At the revPBE level, NaCl (sodium chloride) (on the lattice of AgCl) shows a ν_VRH of 0.259, an isotropic aggregate V_P of 4.632 km s⁻¹, a v_t (polycrystal) of 2.641 km s⁻¹ and a Debye temperature from elastic constants of 305.8 K. As measured, unstrained NaCl (Fm-3m) has a Poisson's ratio of 0.25 (298 K) and a Debye temperature of 280 K (calorimetric, fit at T near theta/2). As measured, unstrained NaCl (halite, Fm-3m) has a longitudinal speed of sound of 4.6 km/s and a transverse speed of sound of 2.58 km/s. According to DFT-PBEsol, L12 NiAu3 has a ν_VRH of 0.424, an isotropic aggregate V_P of 3.569 km s⁻¹, a v_t (polycrystal) of 1.298 km s⁻¹ and a Debye temperature from elastic constants of 176.5 K.